LC-ωPBE-D3(BJ)/SMD//B3LYP-D4 run on aqueous cleavage of the Si-Cl bond of Si(OSiH3)2(OH)-Cl (a cluster model of SiO2 with leftover Cl) by F⁻, 3 further explicit waters, etchant at 1 mol/L, associative path (remark: this method missed its lab check; the change with temperature is unreliable) finished: log10 of the Eyring rate constant per bond (s⁻¹) at 80 °C and 1 M etchant = 5.8
RPBE on r²SCAN+rVV10 geometries run on Al adatom on a free-standing 1H-MoTe₂ monolayer with a V_Te2 column vacancy (top and bottom Te of the same column missing) (remark: not checked against measurements; may not be converged; leaving the opening costs more) finished: cross-layer diffusion barrier from the global-minimum site = 0.89 eV
HSE06 ΔSCF on r²SCAN+rVV10 geometries run on amorphous SiO2 with 4.1 OH per nm², Hf atom (in C11H24HfN3; bonded to 3 N and 5 C, and to O of the surface) of reacted HfCp(NMe2)3 (turned into C11H24HfN3 (with H from the slab, on O)), coverage 0.69 per nm² (remark: its lab check passed, but had no case like this; one small patch, and a learned potential made the glass; the surface is metastable, as it has a lower form; its calibration, in a metal, may not carry over; other products may be lower; less sure for a transition metal in a compound) finished: Hf 4f7/2 BE (vs. E_vac of the adsorbate-free surface, one-point calibration to experiment) = 21.15 eV
r²SCAN on r²SCAN+rVV10 geometries run on bare Ru(0001) slab, intact adsorbed TiBr4, coverage 0.99 per nm² (remark: partly dissociated, with a bond stretched by over 18%) finished: work function (WF) of the surface with the adsorbed species = 4.48 eV
r²SCAN run on amorphous ternary oxide containing indium and zinc in a mole ratio of 1 to 3, Zn atom (bonded to 4 O; 3.45 Å from the defect) at an O vacancy holding one H (charge +1; as H on metal; the missing O was bonded to 1 In and 3 Zn; nearest metals Zn at 1.9 Å, In at 2.1 Å, Zn at 2.3 Å, Zn at 2.8 Å and Zn at 3.2 Å) (remark: such values missed their lab check; a learned potential made the glass) finished: electric quadrupole interaction constant C_Q(⁶⁷Zn) = 38.0 MHz, EFG asymmetry parameter η = 0.51
r²SCAN+rVV10//rev-vdW-DF2 run on sublimation 1/2 Mo2(iPr-amd)2(OAc)2(s) → MoC10H20N2O2(g), molecular crystal, space group P-1, 1 formula unit per primitive cell (remark: the same calculation in rev-vdW-DF2 missed its lab check on differences between like compounds) finished: sublimation energy at 0 K without ZPE = 364.8 kJ mol⁻¹, sublimation enthalpy at 298 K from the static energy with a −2RT correction = 359.8 kJ mol⁻¹
CCSD(T)//ωB97X-D3(BJ) run on the gas-phase dissociative ionization e⁻ + InMe(SiMe3) → InMe + SiMe3⁺ + 2 e⁻ (remark: not checked against measurements) finished: reaction threshold energy from thermochemistry at 0 K = 7.29 eV
GGA-PBEsol run on pseudomorphic Co on Ni(100) (remark: the same calculation in r2SCAN+rVV10 missed its lab check on wetting; the program warned about an electronic state) finished: per-atom energy of added monolayer 2 with the unstrained bulk metal as zero = -0.01 eV, per-atom energy of added monolayer 3 with the unstrained bulk metal as zero = 0.01 eV
optB86b-vdW on r²SCAN geometries run on titanium diboride (TiB₂) in P6/mmm, #191, Ruᵢ (remark: not checked against measurements; may not be converged with the cell's size) finished: impurity formation energy of Ru with μ_Ru = E_bulk(Ru) = 10.67 eV
RPBE//rev-vdW-DF2 run on CH₃CH₂OH(ads) → CH₂CH₂OH(ads) + H(ads) on the Cu(111) surface (remark: the reactant is unbound in this method, so this means little) finished: barrier height from the adsorbed reactant to the transition state = 1.75 eV
r²SCAN run on a-InGaZnO₄ (cooling rate 270 K/ps), O atom (bonded to 1 In, 1 Ga and 1 Zn; 3.83 Å from the defect) at an O vacancy holding one H (charge -1; as H on metal; the missing O was bonded to 2 In, 1 Ga and 1 Zn; nearest metals Zn at 1.8 Å, In at 1.8 Å, Ga at 1.9 Å, In at 2.7 Å and Ga at 3.3 Å) (remark: not checked against measurements; a learned potential made the glass; it may ionize in a larger cell; metals trap two of the electrons, and in HSE06 such forms are almost never as stable as charge +1; includes a lasting rearrangement of the glass; without the cell's charged background, about 0.2 eV higher per unit of positive charge; with the core hole its sign may differ) finished: initial-state O 1s core-level binding energy shift relative to the O average in the defect-free film = -0.42 eV, defect-induced initial-state shift in the O 1s binding energy of the same atom = -0.36 eV
r²SCAN+rVV10 run on free-standing (011) slab of monoclinic (P21/c) ZrO₂ with 8 cation layers, with 5 H2O taken up on each face per 38 Å² cell (remark: not checked against measurements) finished: percentage change from bulk in the separation of cation layers 1 and 2 (labelled from the surface inwards, mean of upper and lower faces) = 2.8 %, percentage change from bulk in the separation of cation layers 2 and 3 (labelled from the surface inwards, mean of upper and lower faces) = -1.1 %, percentage change from bulk in the separation of cation layers 3 and 4 (labelled from the surface inwards, mean of upper and lower faces) = 2.2 %, percentage change from bulk in the separation of cation layers 4 and 5 (labelled from the surface inwards, mean of upper and lower faces) = -0.7 %
HISS run on complex of an O vacancy and 2 substitutional La (replacing 2 neighboring Hf) close to the amorphous HfO₂/amorphous InGa₃Zn₂O₈ interface, 0.2 Å into the amorphous HfO2 from interface 1 (remark: one site in one model; shallow levels aren't counted; includes a wider rearrangement of the stack) finished: only stable charge state within the gap of amorphous InGa₃Zn₂O₈ = 0.00 e
ωB97M-V//ωB97X-D3(BJ) run on gaseous RuI(CO)2, name: dicarbonyliodoruthenium (remark: not checked against measurements; unsure, as CCSD(T) disagrees) finished: adiabatic electron affinity (EA_a) = 2.60 eV
transition-state theory on optB88-vdW//r²SCAN+rVV10 run on W(110) (clean surface), MoO2Cl2 adsorbed on a full inhibitor layer of butanethiol (bound by BuSH → C4H9* + S* + ½ H2; 2.7 per nm²), 1.48 nm² cell (remark: not checked against measurements; the adsorbed precursor is ionized, so this holds only at about one per cell; with estimated vibrations) finished: Arrhenius desorption activation energy of the intact molecule at 400 °C = 0.85 eV, log10 of the molecular desorption rate constant in s⁻¹ at 250 °C = 8.2, log10 of the molecular desorption rate constant in s⁻¹ at 400 °C = 10.1, log10 of the molecular desorption rate constant in s⁻¹ at 550 °C = 11.2
r²SCAN run on single F-for-O substitution in an amorphous oxide with cation composition In:Ga:Zn = 2:1:1, charge +1, as a fluoride ion, with F bonded to Ga at 1.95 Å, Ga at 2.06 Å, Zn at 2.18 Å (remark: a learned potential made the glass) finished: wavenumber of the highest harmonic normal mode of the defect in a frozen host = 391 cm⁻¹, net Bader charge of that fluorine atom = -0.79 e
r²SCAN+rVV10 run on Ge(111)-Cl surface, reaction GeH2(g) + Cl* → GeH2Cl* (insertion in a surface bond) at a surface Ge atom, 1.25 nm² cell (remark: other bonds change too; the saddle may be that of another motion) finished: zero-point vibrational contribution to the activation energy out of the adsorbed precursor state = -0.03 eV, zero-point correction to E_TS, with the separated reactants as the zero of energy = 0.11 eV
HSE06 ΔSCF on r²SCAN+rVV10 geometries run on F-terminated Si(100)-(2×1) (one F per dimer atom), C atom (in CH3; bonded to 3 H, and to Si of the surface) of reacted AlMe3 (split into C2H6AlF (with F from the slab, on F) and CH3 (on Si)), coverage 0.85 per nm² (remark: not checked against measurements; other products may be lower) finished: shift in C 1s binding energy from that of C bonded to 3 H and Al in gaseous trimethylaluminum (TMA) = 0.53 eV
PBE0-D3(BJ)/SMD//B3LYP-D4 run on aqueous cleavage of the Si-Cl bond of Si(OSiH3)(OH)2-Cl (a cluster model of SiO2 with leftover Cl) by acid hydrolysis with H3O⁺, 3 further explicit waters, etchant at 1 mol/L, associative path (remark: this method missed its lab check; the change with temperature is unreliable; probably too high, as the hydronium must stay beside the bond) finished: log10 of the Eyring rate constant per bond (s⁻¹) at 80 °C and 1 M etchant = 2.1, log10 of the Eyring rate constant per bond (s⁻¹) at 160 °C and 1 M etchant = 2.2
B2GP-PLYP-D3(BJ)//ωB97X-D3(BJ) run on gaseous CrO2(OH)2, name: dihydroxodioxochromium (remark: not checked against measurements; the double hybrid and the other functionals disagree; spin-contaminated) finished: first vertical ionization energy = 13.61 eV, first adiabatic ionization energy = 12.99 eV, adiabatic electron affinity (EA_a) = 1.32 eV, first VDE of the corresponding monoanion = 1.83 eV
r²SCAN+rVV10 run on one Al atom on free-standing monolayer h-BN with a 21.8° tilt boundary of pentagons and heptagons, with B-B bonds, at the transition state for passing through finished: ΔE_def(sheet) = 6.53 eV
HSE06 on r²SCAN geometries run on amorphous In-Ga-Zn-O (In:Ga:Zn = 1:2:1), O atom (bonded to 2 Ga and 1 Zn; 3.20 Å from the defect) at interstitial H (charge -1; as a hydroxyl; nearest metals Ga at 2.3 Å, Zn at 2.3 Å, In at 2.6 Å, Ga at 2.8 Å and Ga at 3.0 Å) (remark: such values missed their lab check; a learned potential made the glass; it may ionize in a larger cell; metals trap two of the electrons, and in HSE06 such forms are almost never as stable as charge +1) finished: C_Q (e²qQ/h) of ¹⁷O = 5.77 MHz
r²SCAN-D4//ωB97X-D3(BJ) run on gaseous Ti(C5Me5)(OMe), name: methoxo(pentamethylcyclopentadienyl)titanium (remark: the singlet is spin-contaminated, so the true gap is probably about twice this) finished: ΔE_elec(singlet − triplet) = 0.35 eV
LDA run on α-PbO₂ form of TiO₂ co-doped on the Ti sublattice with 1 Al and 1 P per 16 formula units, lowest arrangement found, stress-free (remark: the same calculation in r2SCAN+rVV10 missed its lab check; the rutile cell can't hold a distortion that may lower it; these methods wrongly put other TiO2 phases below rutile; the α-PbO2-type cell's phonons weren't tested) finished: ΔE vs. rutile = -39.7 meV per formula unit